Computed values

We ran the study of doping limits (r2SCAN, against HSE06's band edges) on Mg4InGa7Te16 [P-4] and found that its p-type doping limit above the VBM is 0.77 eV, its n-type pinning energy below the CBM is 0.74 eV and its min(n-type doping limit below CBM, p-type doping limit above VBM) is 0.74 eV.

When Fe7Sn [Im-3m] is calculated with r²SCAN, the volumetric mass density is 8.26 g/cm³, the ΔE vs. competing phases is 76 meV atom⁻¹, the atomisation energy per atom is 4.41 eV/atom and the total DOS at the Fermi energy is 0.47 per eV per atom.

When diarsenic pentaselenide [Fdd2] is calculated with r2SCAN+rVV10, the net magnetization is 0.00 Bohr magnetons per atom.

When half-Heusler GeHfPt is calculated with HSE, the calculated E_g^dir is 2.02 eV.

We ran r²SCAN on the (311) surface of TaCr2 [Fd-3m] (no spin) and found that its γ_surf is 3.54 J/m².

We ran r²SCAN on Co4Mn2Sb3Ti [I-4m2] and found that its formation energy from the elements is -0.28 eV/atom.

When Ag4Ge8Na20PoSe27 [P1] is calculated with HSEsol, the net magnetization is 0.00 Bohr magnetons per atom.

We ran r²SCAN on CaRhPd6 [P63/mmc] and found that its rigidity modulus is 54 GPa and its modulus of elasticity is 144 GPa.

When Cs2I6TlY [P2_1/c] is calculated with r2SCAN+rVV10, the cell volume per atom is 47.0 Å³/atom.

When the (1 0 0) surface plane of MnO8Sn3 [Pmmm] is calculated with r2SCAN+rVV10, the γ_surf is 1.50 J/m².

When the (1 1 1) surface plane of Cd23PtSe24 [C2/m] is calculated with r²SCAN, the γ_surf is 0.40 J/m².

We ran r2SCAN+U on the neutral O vacancy (V_O) in CaNaO6ScW [P2_1] (O-rich) and found that its E_f is 5.78 eV.